Compound, Space group, Case, Theory, Remark, Formation energy with Fermi level in mid gap [eV]
orthorhombic Sc₂Mo₃O₁₂, -, "hydrogen interstitial defect (Hᵢ), in the growth limit that most favours this defect", r2SCAN with HSE06 band edges, -, 0.07
monoclinic ZrO2, P21/c, "Zn on Zr's site, in the growth that favours it most", r2SCAN with HSE06 band edges, further charges may be stable, 1.04
Cu₂SiS₃, Cmc2₁, "fluorine on the sulfur site (F_S), Wyckoff site 4a, (x, y, z) = (0, 0.34, 0.84), atomic chemical potentials minimizing the defect formation energy", r2SCAN with HSE06 band edges, -, 1.66
zinc-blende BeSe, F-43m, "magnesium on the beryllium site (Mg_Be), in the growth limit that most favours this defect", r2SCAN with HSE06 band edges, -, 0.81